Computed values

rocksalt HfN | PBEsol (remark: doubtful) | mean Fermi velocity 10.81 10⁵ m/s
Ba2FeVO6 in Pmm2, -2.4% uniaxial strain along [100] | PBEsol | net moment 0.38 μB per atom
Cs2NaI3 in No. 164 | RPBE+D3 | volume 53.6 Å³ per atom
ScAl2BN4 in P3m1, on the lattice of GaAl2BN4 | PBE | mean distance to the nearest neighbour 1.764 Å | mean distance from the Sc site to its 4 nearest neighbours 1.984 Å
rhombohedral Al4C3 in R-3m, +3% uniaxial strain along [0001], other dimensions held | PBE+D3(BJ) | computed smallest direct gap 1.953 eV
Ni6TiSi2 in No. 174, under 9 GPa | PBEsol | density of states within about 0.2 eV of the Fermi level 0.347 states/eV per atom
wurtzite Si0.5Ge0.5 in No. 186, -2% [1-100] uniaxial strain | PBE | lowest optical phonon at the zone centre (negative if imaginary) 69.18 cm⁻¹
NbP in I41md, +0.8% uniaxial strain along [110] | PET-OMAD-S (machine-learned potential) | energy relative to the unstrained cell 0.950 meV/atom | uniaxial stress, positive in tension 2.524 GPa
SnCdO2 in No. 99 | rev-vdW-DF2 | density of states within about 0.4 eV of the Fermi level 0.309 states/eV per atom
VMoN2 in No. 164 | MACE-MPA-0 (machine-learned potential) | volume 9.5 Å³ per atom
Co2Ni7Cu19 in No. 99 | PBE | largest spin moment on one atom 1.690 μB
GdPtHgMg in No. 216, in the unit cell of GdPtHgCd | r2SCAN | net moment 1.83 μB per atom